Simulation summary

At the harmonic transition-state theory on r2SCAN+rVV10//rev-vdW-DF2 level, the elementary step SiHOH* + * → SiOH* + H* on W(110) (remark: the same calculation in rev-vdW-DF2 missed its lab check on barriers) shows a decadic logarithm of the forward rate coefficient in s⁻¹ at 200 °C of 12.9, a decadic logarithm of the forward rate coefficient in s⁻¹ at 300 °C of 12.9, a decadic logarithm of the forward rate coefficient in s⁻¹ at 400 °C of 13.0 and a log10 k$_b$ (s⁻¹ per site, unit coverages) at 300 °C of 8.7.
At the harmonic transition-state theory on rev-vdW-DF2 level, the dissociation of adsorbed N$_2$ into 2 N adatoms on Mo(110) with CN preadsorbed at 5.3 nm⁻² (lateral cell area: 1.12 nm²) (remark: this method missed its lab check on clean surfaces' barriers; the layer rearranges into a higher form than its reference, and a lower one may exist) shows a decadic logarithm of the forward rate coefficient in s⁻¹ at 200 °C of 4.9, a decadic logarithm of the forward rate coefficient in s⁻¹ at 300 °C of 6.3, a decadic logarithm of the forward rate coefficient in s⁻¹ at 400 °C of 7.3 and a log10 k$_b$ (s⁻¹ per site, unit coverages) at 300 °C of -11.6.
At the harmonic transition-state theory on rev-vdW-DF2 level, cyclo[CH(O)CHCH$_2$CH$_2$CHCH]* + * → cyclo[CH(O)CHCH$_2$CHCHCH]* + H* over Rh(211) (remark: this method missed its lab check on barriers) shows a decadic logarithm of the forward rate coefficient in s⁻¹ at 200 °C of 10.9, a decadic logarithm of the forward rate coefficient in s⁻¹ at 300 °C of 11.2, a decadic logarithm of the forward rate coefficient in s⁻¹ at 400 °C of 11.4 and a log10 k$_b$ (s⁻¹ per site, unit coverages) at 300 °C of 5.3.
At the harmonic transition-state theory on optB88-vdW//rev-vdW-DF2 level, the reaction BHN(C(CH3)(NCH3))(CH3)* → BN(C(CH3)(NCH3))(CH3)* + H* on Ru(0001) (remark: the same calculation in rev-vdW-DF2 missed its lab check on barriers) shows a decadic logarithm of the forward rate coefficient in s⁻¹ at 200 °C of 11.5, a decadic logarithm of the forward rate coefficient in s⁻¹ at 300 °C of 11.8, a decadic logarithm of the forward rate coefficient in s⁻¹ at 400 °C of 12.1 and a log10 k$_b$ (s⁻¹ per site, unit coverages) at 300 °C of 9.7.
At the harmonic transition-state theory on rev-vdW-DF2 level, hydrogenation of the surface acac ligand to Hacac* by NH$_3$*, leaving NH$_2$*, on Ir(211) (Hacac: acetylacetone (enol), acac: acetylacetonate) (remark: this method missed its lab check on barriers; the barrier may be too low, as DFT didn't follow the whole path) shows a log10(k$_f$/s⁻¹) at 200 °C, per site at unit coverages of 2.4, a log10(k$_f$/s⁻¹) at 300 °C, per site at unit coverages of 4.2, a log10(k$_f$/s⁻¹) at 400 °C, per site at unit coverages of 5.4 and a log10 k$_b$ (s⁻¹ per site, unit coverages) at 300 °C of 5.2.
According to harmonic transition-state theory on optB88-vdW//rev-vdW-DF2, the reaction Si$_2$H$_6$* + Cl* → SiH$_3$SiH$_2$* + HCl* on the Co/Si-terminated CoSi(100) surface (remark: the same calculation in rev-vdW-DF2 missed its lab check on barriers) has a log10(k$_f$/s⁻¹) at 200 °C, per site at unit coverages of 4.8, a log10(k$_f$/s⁻¹) at 300 °C, per site at unit coverages of 6.2, a log10(k$_f$/s⁻¹) at 400 °C, per site at unit coverages of 7.2 and a log10 k$_b$ (s⁻¹ per site, unit coverages) at 300 °C of 10.6.
At the harmonic transition-state theory on rev-vdW-DF2 level, OSiO(a) → SiO(a) + O(a) on the Si-terminated (112) face of the tetragonal polymorph of MoSi$_2$ (remark: this method missed its lab check on barriers; the surface itself rearranges) shows a decadic logarithm of the forward rate coefficient in s⁻¹ at 200 °C of 1.6, a decadic logarithm of the forward rate coefficient in s⁻¹ at 300 °C of 3.7, a decadic logarithm of the forward rate coefficient in s⁻¹ at 400 °C of 5.1 and a log10 k$_b$ (s⁻¹ per site, unit coverages) at 300 °C of 8.8.
At the harmonic transition-state theory on RPBE//rev-vdW-DF2 level, the splitting of CH$_3$N(CH$_3$)CH$_2$CHN(CH$_3$)CH$_3$* into CH$_3$N(CH$_3$)CH$_2$CH* and N(CH$_3$)$_2$* on the CoSi$_2$(111) surface with silicon as the outermost layer shows a decadic logarithm of the forward rate coefficient in s⁻¹ at 200 °C of 8.9, a decadic logarithm of the forward rate coefficient in s⁻¹ at 300 °C of 9.8, a decadic logarithm of the forward rate coefficient in s⁻¹ at 400 °C of 10.4 and a log10 k$_b$ (s⁻¹ per site, unit coverages) at 300 °C of -0.5.
At the harmonic transition-state theory on optB88-vdW//rev-vdW-DF2 level, CH$_3$CH* → CH$_3$C* + H* on Al/Ni-terminated NiAl(110) (remark: the same calculation in rev-vdW-DF2 missed its lab check on barriers) shows a decadic logarithm of the forward rate coefficient in s⁻¹ at 200 °C of 10.0, a decadic logarithm of the forward rate coefficient in s⁻¹ at 300 °C of 10.6, a decadic logarithm of the forward rate coefficient in s⁻¹ at 400 °C of 11.1 and a log10 k$_b$ (s⁻¹ per site, unit coverages) at 300 °C of 6.6.
According to harmonic transition-state theory on RPBE//rev-vdW-DF2, the reaction AlH(dmap)* → Al(dmap)* + H* on Al-terminated θ-CuAl2(001) (dmap: 1-dimethylamino-2-propoxide) (remark: the saddle has no imaginary mode on a rigid slab; the surface itself rearranges) has a decadic logarithm of the forward rate coefficient in s⁻¹ at 200 °C of 6.3, a decadic logarithm of the forward rate coefficient in s⁻¹ at 300 °C of 7.4, a decadic logarithm of the forward rate coefficient in s⁻¹ at 400 °C of 8.2 and a log10 k$_b$ (s⁻¹ per site, unit coverages) at 300 °C of 9.3.
At the harmonic transition-state theory on rev-vdW-DF2 level, the reaction MoO(OH)Cl2* + H* → MoOCl2* + H2O* on Mo/N-terminated β-Mo2N(001) (remark: this method missed its lab check on barriers) shows a log10(k$_f$/s⁻¹) at 200 °C, per site at unit coverages of -7.2, a log10(k$_f$/s⁻¹) at 300 °C, per site at unit coverages of -3.4, a log10(k$_f$/s⁻¹) at 400 °C, per site at unit coverages of -0.8 and a log10 k$_b$ (s⁻¹ per site, unit coverages) at 300 °C of 9.6.